DFT results

DFT-r2SCAN run on NiSi (Pnma), interstitial H paired with As substituting for Si, MnP prototype, 96-site supercell, pair distance 3.77 Å, 1 common host neighbour, H coordinated by 3 Ni and 2 Si finished: nearest H–Ni separation = 1.67 Å